PET-OMAD-S (machine-learned potential) predicts that Ge6PbSi4Sn (space group C222) has a ΔHf of 0.10 eV per atom. r2SCAN predicts that As4Ga3In2P (space group R3m) has an average electron effective mass of 0.04 m_0. PET-OMAD-S (machine-learned potential) predicts that a neutral In interstitial in phi-AgIn2 (space group I4/mcm) (24-atom cell, Ag-rich) (remark: doubtful) has a formation energy E_f of 1.27 eV. vdW-DF predicts that an isolated sheet of MoSSe (space group Cm) (thickness of 3 layers) (remark: doubtful) has an electron affinity χ of 4.41 eV.